DFT results

crystal & case & theory & remark & binding energy of H relative to interstitial H at 4.1 Å into the amorphous SiO$_2$, positive for bound, E$_F$ at the a-InGaZnO$_4$ CBM [eV] \\
\hline
H added to a Si vacancy near the interface of amorphous SiO$_2$ on amorphous InGaZnO$_4$ & distance from interface 1 into the amorphous SiO$_2$: 1.8 Å & r2SCAN & one site in one model; includes a wider rearrangement of the stack; an unsure charge correction; the passivant doesn't stay bonded at the defect; the defect moves or rebonds away from this site; not checked against measurements & 2.52 \\